DFT results

According to PET-OMat-S (machine-learned potential), yttrium palladium phosphide (YPdP) (space group P6$_3$/mmc, #194) has a shear modulus (Hill average) of 46.05 GPa, a Young's modulus (Hill average) of 121.7 GPa, an elastic constant C11 of 203.4 GPa, an elastic constant C12 of 114.2 GPa, an elastic constant C13 of 70.53 GPa and an elastic constant C33 of 139.6 GPa.

At the PET-MAD-S 1.6 (machine-learned potential) level, NaSrBi intermetallic (space group F$\bar{4}$3m, #216) shows a lowest optical phonon at the zone centre (negative if imaginary) of 107.9 cm⁻¹, a mean lattice thermal conductivity at 300 K of 2.911 W/(m K) and a mean lattice thermal conductivity at 300 K with a single isotope of each element of 2.914 W/(m K).

According to r2SCAN, rubidium magnesium indium chloride (RbMgInCl$_6$) (space group P312, #149) has a density of 2.661 g/cm³, a mean distance to the nearest neighbour of 2.602 Å, a lattice constant a of 6.539 Å, a lattice constant c of 7.371 Å and a mean distance from the In site to its 6 nearest neighbours of 2.533 Å.

According to PBEsol, wolframite-type ScTaO4 (space group P2/c) (+2% uniaxial strain along [100]) has a static dielectric constant of 24.0.